r2SCAN gives an O atom (neighbours Ga at 1.90 Å (which has 4 O), Ga at 2.06 Å (5 O), In at 2.32 Å (5 O), In at 2.32 Å (5 O); 2.76 Å from the defect) at an O vacancy holding one H (charge +1; as H on metal; the missing O was bonded to 3 In and 1 Zn; nearest metals Zn at 1.8 Å, In at 2.1 Å, In at 2.4 Å, In at 2.5 Å and Ga at 3.6 Å) in non-crystalline InGaZnO4 (remark: such values missed their lab check; a learned potential made the glass) a ¹⁷O C_Q of 2.60 MHz and a η_Q of 0.48.